First-principles data

GGA-PBEsol gives TiMoCu2 in #187 (constrained to the TiTaCu2 lattice) (remark: doubtful) a mean Fermi velocity of 2.592 10⁵ m/s.
GGA-PBEsol predicts that AgAl in #166 (remark: doubtful) has a mean Fermi velocity of 8.608 10⁵ m/s.
r²SCAN gives hexagonal close-packed rhenium (at 10 GPa) (remark: doubtful) a mean Fermi velocity of 5.444 10⁵ m/s.
MS2 predicts that silver (Ag) has a mean Fermi velocity of 14.21 10⁵ m/s.
GGA-PBEsol gives TaMo3 in #123 a mean Fermi velocity of 6.815 10⁵ m/s, a Drude plasma energy (mean over directions) of 7.790 eV, a Drude plasma energy (in the basal plane) of 7.780 eV, a Drude plasma energy (along c) of 7.809 eV, a resistivity times mean free path, ρλ (mean over directions) of 7.170 10⁻¹⁶ Ω m² and a resistivity times mean free path, ρλ (in the basal plane) of 7.191 10⁻¹⁶ Ω m².
GGA-PBE predicts that D022 VAl3 in I4/mmm (-2.4% uniaxial strain along [110]) has a mean Fermi velocity of 2.180 10⁵ m/s, an energy relative to the unstrained cell of 8.110 meV/atom and a uniaxial stress, positive in tension of -7.643 GPa.
r²SCAN+SOC gives In2NSb in #160 (remark: doubtful) a mean Fermi velocity of 4.773 10⁵ m/s.
GGA-PBE gives HfTaN2 in P-6m2 (remark: doubtful) a mean Fermi velocity of 4.777 10⁵ m/s.
GGA-PBEsol gives RbIn in Fd-3m a mean Fermi velocity of 4.201 10⁵ m/s, a shear modulus (Hill average) of 8.20 GPa, a Young's modulus (Hill average) of 21.03 GPa, an elastic constant C11 of 30.33 GPa, an elastic constant C12 of 9.01 GPa and an elastic constant C44 of 6.87 GPa.
LDA predicts that hcp lanthanum in #194 has a mean Fermi velocity of 3.796 10⁵ m/s.
LAK gives AuPd2In in #164 (constrained to the AuAg2In lattice) (remark: doubtful) a mean Fermi velocity of 6.346 10⁵ m/s.
GGA-PBE gives RhGa3 in Pm-3m (remark: doubtful) a mean Fermi velocity of 4.548 10⁵ m/s.
r²SCAN+SOC gives TiTaCu2 in #187 (remark: doubtful) a mean Fermi velocity of 2.589 10⁵ m/s.
GGA-PBEsol gives B11 TiAg in #129 ((001) biaxial strain, ε = +1.5%) (remark: doubtful) a mean Fermi velocity of 2.827 10⁵ m/s and an energy relative to the unstrained cell of 3.423 meV/atom.
GGA-PBEsol predicts that ZrHfN2 in #187 (remark: doubtful) has a mean Fermi velocity of 4.794 10⁵ m/s.
r²SCAN predicts that nickel trialuminide (NiAl3) in #187 (remark: doubtful) has a mean Fermi velocity of 5.946 10⁵ m/s.